First-principles data

At the DFT (LDA) level, the (010) surface of ZrTiO4 (Pc) (14.9 Å film) shows an ionization potential of 7.5 eV.